Computed values

formula  functional  shortest interfacial C–Ir bond, adsorbate C to surface Ir [Å]  shortest interfacial O–Ir bond, adsorbate O to surface Ir [Å]  maximum C–C bond distance in the adsorbate [Å]  d(C–O) in the adsorbate [Å]
c-C(CH2)CCCHCH(O)/Ir(100)  rev-vdW-DF2  2.01  2.05  1.58  1.43